DFT results

Compound; Symmetry; System; Functional; Remark; E_form [eV]
NbMo2Se4Te2; -; neutral Te vacancy in a sheet, 27-atom cell, from the pure elements; HSE06; doubtful: it includes the strain energy of another functional's geometry; 2.1
Na3Ca2BiO6; Fddd; neutral Ca vacancy, 24-atom cell, from the pure elements; r2SCAN; -; 9.9